Compound & Space group & System & Method & Remark & Result & experimental value \\
\hline
coesite (silica) & - & under biaxial strain of -3% in the (001) plane & HSE06@PBE & - & calculated band gap 7.81 eV & unstrained SiO2 (phase not stated): band gap 9.0 eV (300 K) \\
Ni2GeSi & Pmn21 & - & vdW-DF-cx & - & density of states within about 0.2 eV of the Fermi level 0.289 states/eV per atom & - \\
ordered Ge$_{0.1}$Si$_{0.9}$ & I$\bar{4}$ & under biaxial strain of -0.8% in the (001) plane & MACE-MPA-0 (machine-learned potential) & - & energy relative to the unstrained cell 1.045 meV/atom; mean in-plane stress, positive in tension -1.007 GPa & - \\
ScZrGa2 & Pmmm & -1% biaxial strain in the (001) plane & MACE-MPA-0 (machine-learned potential) & - & volume 18.6 Å³/atom & - \\
beta-titanium & - & - & PBE & doubtful: the cell is unstable against strain in DFT & elastic constant C11 91.37 GPa; elastic constant C12 113.5 GPa; elastic constant C44 39.25 GPa & - \\
BaPbSn$_{2}$O$_{6}$ & I$\bar{4}$2m & under biaxial strain of -3% in the (001) plane & PBE & - & volume 13.9 Å³/atom & - \\
Ta5NbN6 & P-6 & - & PBEsol & - & volume 11.2 Å³/atom & - \\
A15 Mo$_{3}$Al & - & under biaxial strain of +2.4% in the (001) plane & EAM (force field) & - & volume 17.0 Å³/atom & - \\
HfWTi$_{2}$O$_{8}$ & Pm & uniaxial strain ε = -3% along [100] & SevenNet-0 (machine-learned potential) & - & energy relative to the unstrained cell 3.555 meV/atom; uniaxial stress, positive in tension -3.213 GPa & - \\
RbO$_{4}$Cl & F$\bar{4}$3m & under biaxial strain of +1.2% in the (001) plane & PBE & - & energy relative to the unstrained cell 0.191 meV/atom; mean in-plane stress, positive in tension 0.228 GPa & - \\
Ba$_{2}$HgB$_{2}$O$_{6}$ & R$\bar{3}$m & - & PBE & - & formation energy -2.24 eV/atom & - \\
GeSiO4 & C2221 & - & PBE & - & volume 15.3 Å³/atom & - \\
RhCoPt2 & C2/m & +2% uniaxial strain along [001] & PBEsol & - & magnetic moment 0.76 μB/atom & - \\
delafossite copper indium oxide & R$\bar{3}$m & under biaxial strain of +0.75% in the (11$\bar{2}$0) plane & PBEsol & - & energy relative to the unstrained cell 1.276 meV/atom; mean in-plane stress, positive in tension 1.993 GPa & - \\
Ruddlesden-Popper strontium orthotitanate & I4/mmm & - & WC & - & bulk modulus 140 GPa & - \\
WCrO$_{6}$ & - & 2D form & PBEsol & doubtful & electron affinity 8.09 eV & - \\
Fe$_{4}$InAlB$_{4}$ & Cmmm & - & r2SCAN & not the ground state & magnetic moment 0.60 μB/atom & - \\
ordered AlTe$_{0.5}$Se$_{0.5}$ & P$\bar{6}$m2 & +3% [11$\bar{2}$0]/[0001] shear strain & r²SCAN+D4 & - & calculated band gap 1.27 eV & - \\
Ta$_{4}$OsFe$_{2}$Ir & R$\bar{3}$m & - & PW91 & - & calculated band gap 0.00 eV & - \\
CdZnSn$_{2}$O$_{6}$ & R3 & under biaxial strain of -0.75% in the (10$\bar{1}$0) plane & LDA & - & volume 11.7 Å³/atom & - \\
Mn$_{2}$SiTeO$_{7}$ & Cm & - & PBEsol & - & shortest distance from Si to its first shell of neighbours 1.694 Å; longest distance from Si to its first shell of neighbours 1.871 Å & - \\
InGa5SbAs5 & P3m1 & +2% biaxial strain in the (0001) plane & r2SCAN & - & strain normal to the (0001) plane -0.783 % & - \\
Sc$_{2}$InYN$_{4}$ & Cmmm & - & rVV10 & - & calculated smallest direct gap 0.795 eV & - \\
NbZrCN & P4/mmm & at 4 GPa & LDA & - & density of states at the Fermi level 0.348 states/eV per atom; mean Fermi velocity 7.942 10⁵ m/s & - \\